With HSE06 ΔSCF on r2SCAN+rVV10 geometries, we obtain for an F atom (in ClF; bonded to Cl, and to Hf of the surface) of reacted ClF3 (split into ClF2 (on Hf) and F (on Hf)) on amorphous HfO2 with 6.7 F per nm² (coverage 0.84 per nm²) (remark: its lab check passed, but had no case like this; one small patch, and a learned potential made the glass; the surface is metastable, as it has a lower form; other products may be lower; less sure, as electrons probably drifted into a level that the hole pulls down) a F 1s binding energy (referenced to the vacuum level of the adsorbate-free surface, calibrated to one measured line) of 690.95 eV.